Calculated properties

formula & space group & method & result \\
\hline
Ti$_2$NbZn & I4/mmm & GGA-PBEsol & elastic constant C13 103.1 GPa; elastic constant C33 188.3 GPa; elastic constant C44 54.63 GPa; Poisson's ratio (Hill average) 0.337; longitudinal speed of sound in a polycrystal 5.517 km/s; transverse speed of sound in a polycrystal 2.736 km/s \\
Be$_4$CdZn$_3$Te$_8$ & P3m1 & SG4 & elastic constant C13 28.45 GPa; elastic constant C33 118.5 GPa; elastic constant C44 21.50 GPa; Poisson's ratio (Hill average) 0.284 \\
LaYBi$_2$ & R$\bar{3}$m & DFT-LDA & elastic constant C13 47.60 GPa; elastic constant C33 87.17 GPa; elastic constant C44 51.22 GPa; Poisson's ratio (Hill average) 0.269; longitudinal speed of sound in a polycrystal 3.534 km/s; transverse speed of sound in a polycrystal 1.986 km/s \\
MgBiO$_3$ & R$\bar{3}$ & GGA-PBEsol & elastic constant C13 77.74 GPa; elastic constant C33 194.6 GPa; elastic constant C44 64.76 GPa; Poisson's ratio (Hill average) 0.274; longitudinal speed of sound in a polycrystal 5.550 km/s; transverse speed of sound in a polycrystal 3.095 km/s \\